First-principles data

formula & space group & case & method & remark & result \\
\hline
B2 FeCo & #221 & - & PBE & without LO-TO splitting & highest optical phonon frequency at Γ 240 cm^-1 \\
HfCa6O8 & #225 & - & mBJ & - & theoretical E_g 5.81 eV \\
Ga3Al2Sb5 & C2 & - & PBEsol & doubtful: it includes the strain energy of another functional's geometry & formation energy -0.13 eV atom⁻¹ \\
CSi2O6 & C2 & - & GW (G0W0 from PBE) & - & theoretical E_g 9.33 eV \\
GaNi2As & #31 & +2% uniaxial strain along [010] & PBE & - & unit cell dimension a 3.432 Å; b 5.559 Å; lattice parameter c 5.821 Å; volumetric mass density 7.837 g/cm3; mean nearest-neighbour distance 2.376 Å; shortest Ni–X distance (X in the first shell) 2.336 Å \\
AlGa3As2Sb2 & #8 & - & SevenNet-0 (machine-learned potential) & - & formation energy -0.25 eV atom⁻¹ \\
Sr2GeMnO6 & #164 & at 6 GPa & PBEsol & not the ground state & net magnetization 0.30 μ_B/atom \\
H12CuSnN2O6 & #2 & +3% biaxial strain in the (100) plane & MS2 & - & maximum site-projected spin moment 0.684 Bohr magnetons \\
Cd2SeTe & #160 & - & PET-MAD-S 1.6 (machine-learned potential) & - & volume per atom 32.0 Å^3/atom \\
SrCsBr3 & #1 & at 2 GPa & PET-OMat-S (machine-learned potential) & - & volume per atom 39.8 Å^3/atom \\
SiSn & #186 & +1% biaxial strain in the (0001) plane, other dimensions held & optB88-vdW & without LO-TO splitting & highest optical phonon frequency at Γ 330 cm^-1 \\
Fe2SrAs2 & #139 & - & PBEsol & doubtful & density of states N(E) averaged over approximately E_F ± 0.2 eV 0.617 states/eV per atom \\